With r²SCAN+rVV10, we obtain for the etch step (*O)SiF3 + HBr(g) → *OH + SiBrF3(g) (HBr breaking the last Si-O back bond; once the site has reacted with 2 HF) on α-cristobalite SiO2(101) at a single-silanol coverage of 4.9 groups/nm² (simulation box with 1.63 nm² in-plane area) (remark: the saddle covers only a later part of the step) a zero-point vibrational energy (ZPVE) correction to the barrier height from the adsorbed state of 0.02 eV.